Compound & Space group & System & Theory & Remark & Result \\
\hline
Zn$_6$MgSe$_5$Te$_2$ & R3m & - & DFT-r2SCAN & - & calculated E$_g$ 0.79 eV \\
GaNiHf & P-62m & (0001) in-plane biaxial strain of -3% & DFT-r2SCAN & - & perpendicular strain ε$_⊥$ along the (0001) normal 5.488 % \\
YTiBr6 & Fm-3m & - & DFT-r2SCAN & - & density of states N(E) averaged over approximately E$_F$ ± 0.2 eV 0.758 states/eV per atom; spin polarization near the Fermi level 100 %; highest spin magnetic moment among all atomic sites 0.921 μB \\
BiS$_2$ & C2/m & at a pressure of 2 GPa & DFT-PBEsol & - & average volume per atom 22.1 A^3/atom \\
Bi$_2$TeO$_6$ & Cmce & at a pressure of 9 GPa & DFT-r2SCAN & - & R(589 nm) 17.12 %; refractive index at 589 nm 2.411; 589 nm extinction coefficient 0.000; refractive index at 193 nm 2.594; 193 nm extinction coefficient 1.425 \\
Al$_3$Y$_2$BN$_6$ & R3 & - & DFT-HSE06 & - & calculated E$_g$ 3.80 eV \\
ReNbSe$_4$ & Pm & - & rVV10 & - & ΔH$_f$ -0.60 eV per atom \\
Al$_6$Zn$_2$Fe & P-62m & (0001) in-plane biaxial strain of -0.5% & DFT-r2SCAN & - & perpendicular strain ε$_⊥$ along the (0001) normal 0.365 % \\
Ti5In4 & I4/mmm & - & MACE-MPA-0 (machine-learned potential) & - & ΔH$_f$ -0.05 eV per atom \\
Ni$_2$Pt$_5$Co$_2$Ru & P2/m & - & DFT-PBEsol & - & mass density 16.52 g cm⁻³; mean nearest-neighbour distance 2.608 Å; a 4.572 Å; lattice constant b 2.671 Å; length of lattice vector c 10.88 Å; interaxial angle β in the conventional cell 96.70 ° \\
AlCd$_2$AgTe$_4$ & I-42m & - & DFT-r2SCAN & - & bulk elastic modulus 44 GPa \\
CdRhSi2 & P4/nmm & - & DFT (LDA) & doubtful: it includes the strain energy of another functional's geometry & ΔH$_f$ -0.28 eV per atom \\